Computed values

## Pd₄Sr₃BaTe₄ in C2
PBEsol results
excess enthalpy over a mechanical mixture of I41md BaPdTe and I41md SrPdTe: 4.430 meV atom⁻¹